Q: What does r²SCAN give for the (110) surface plane of CdAg [No. 221] (11.7 Å thick film) (remark: doubtful)?
A: The electronic DOS in a window of about ±0.2 eV centered on the Fermi energy is 0.357 states/eV per atom.

Q: What does PBEsol give for a slab model of the (001) surface of Pd<sub>4</sub>W (approx. thickness 8 Å, Pt instead of the outermost Pd)?
A: The nearest-neighbor distance averaged over all atoms is 2.602 Å, the height difference Δz between the highest and lowest atoms is 5.772 Å and the distance from a substituent to the closest unsubstituted atom of the slab is 2.620 Å.

Q: What does rev-vdW-DF2 give for Y<sub>3</sub>AsS<sub>2</sub> [No. 71]?
A: The calculated bandgap is 0.00 eV.

Q: What does r2SCAN+SOC give for a neutral gold antisite on the lanthanum site (AuLa) in Au<sub>4</sub>LaBa<sub>3</sub> [No. 123] (32-site supercell, all Δμ = 0 relative to the elemental phases) (remark: doubtful)?
A: The E<sub>form</sub> is 1.77 eV.

Q: What does PBEsol give for Au substituting for Mn in MnN [I4/mmm] (1 in 16)?
A: The substitutional energy is 5.54 eV.

Task: estimate the r2SCAN+D3(BJ)-ATM result for phosphorus replacing copper (PCu) in Ca<sub>2</sub>CuO<sub>3</sub> (dicalcium cuprate) [No. 71] (substitution level 1/5).
Answer: electronic DOS in a window of about ±0.4 eV centered on the Fermi energy 0.122 states/eV per atom

Task: estimate the LDA result for MnMg<sub>2</sub>CaSe<sub>4</sub> [No. 69].
Answer: largest on-site spin moment 4.305 μB

Q: What does HSE06 give for the (11-20) surface plane of CdBeSSe [No. 156] (17.1 Å thick film)?
A: The calculated bandgap is 2.32 eV.

Task: estimate the r2SCAN+rVV10 result for the (110) surface plane of Ni<sub>5</sub>Ir<sub>4</sub> [No. 139] (16.5 Å thick film).
Answer: E<sub>surf</sub> 3.14 J m⁻²

Q: What does HSEsol give for the (110) surface plane of ZnNi<sub>5</sub>Sc<sub>4</sub> [No. 123] (4.4 Å thick film)?
A: The calculated bandgap is 0.00 eV.

Q: What does r²SCAN give for the neutral nickel vacancy (VNi) (next to 6 Al and 2 Ti) in Al<sub>4</sub>Ni<sub>4</sub>CoTi [No. 1] (cell size N<sub>atoms</sub> = 30)?
A: The mean outward relaxation of the nearest neighbours around the defect is -0.051 Å and the maximum host-atom displacement is 0.110 Å.

Task: estimate the MS1 result for a neutral manganese antisite on the strontium site (MnSr) in SrB<sub>2</sub>MnO<sub>6</sub> [No. 148] (40-site supercell, all Δμ = 0 relative to the elemental phases) (remark: doubtful: it includes the strain energy of another functional's geometry).
Answer: E<sub>form</sub> 4.46 eV

Task: estimate the PBEsol+DMFT result for karelianite (vanadium(III) oxide).
Answer: highest long-lived on-site d-electron moment in the paramagnetic (PM) phase 1.639 μB, largest equal-time local magnetic moment of any d shell 2.065 μB and quasiparticle mass enhancement 1/Z 4.972

Task: estimate the vdW-DF2 result for the neutral gold vacancy (VAu) in AuMg<sub>3</sub>N [No. 221] (cell size N<sub>atoms</sub> = 40).
Answer: electronic DOS in a window of about ±0.4 eV centered on the Fermi energy 0.330 states/eV per atom

Task: estimate the r²SCAN result for the neutral aluminum vacancy (VAl) (5-fold site) in Al<sub>2</sub>AgMgSr [No. 44] (25-site supercell, all Δμ = 0 relative to the elemental phases).
Answer: E<sub>form</sub> 1.10 eV

Task: estimate the r²SCAN result for gallium replacing platinum (GaPt) in Ag<sub>3</sub>Pt [No. 187] (substitution level 1/9).
Answer: unit cell dimension a 2.833 Å, lattice parameter c 9.544 Å, average bond length at the dopant site (12 nearest neighbors) 2.850 Å and atomic volume change ΔΩ/Ω<sub>0</sub> 0.164 %

Task: estimate the HSE06 result for the (010) surface of MgZrNi2 [Amm2] (8.4 Å film).
Answer: electronic DOS in a window of about ±0.2 eV centered on the Fermi energy 0.512 states/eV per atom

Q: What does LDA give for S substituting for Bi in hexagonal K3Bi [P63/mmc] (1 in 6) (remark: doubtful)?
A: The M<sub>tot</sub> per cell is 0.002 μB and the largest on-site spin moment is 0.000 μB.

Task: estimate the HSE06 result for In<sub>4</sub>ScY<sub>2</sub>La [No. 166].
Answer: electronic DOS in a window of about ±0.2 eV centered on the Fermi energy 0.484 states/eV per atom

Q: What does LDA give for Ni<sub>3</sub>PtGeSi<sub>3</sub> [No. 146]?
A: The electronic DOS in a window of about ±0.4 eV centered on the Fermi energy is 0.402 states/eV per atom.

Q: What does r²SCAN give for HoPd2Si2 (holmium palladium silicide) [I4/mmm]?
A: The magnetization M is 0.79 Bohr magnetons per atom.

Task: estimate the optB88-vdW result for Au<sub>2</sub>Ag<sub>2</sub>AsP<sub>3</sub>O<sub>8</sub> [No. 6] (remark: doubtful: it includes the strain energy of another functional's geometry).
Answer: E<sub>f</sub> -0.92 eV per atom

Experiment gives undoped ZnS (2H, P63mc) a band gap of 3.91 eV (2 K, gap at Gamma).
Task: estimate the HSE06 result for molybdenum replacing zinc (MoZn) in hexagonal zinc sulphide (substitution level 1/18).
Answer: calculated largest gap near E<sub>F</sub> 1.931 eV and calculated E<sub>LUMO</sub> − E<sub>HOMO</sub> 1.393 eV

Q: What does SevenNet-l3i5 (machine-learned potential) give for sulfur replacing oxygen (SO) (next to 1 Ti) in K<sub>2</sub>Ti<sub>2</sub>O<sub>5</sub> (potassium dititanate) [No. 12] (substitution level 1/20)?
A: The substitutional energy is 2.46 eV.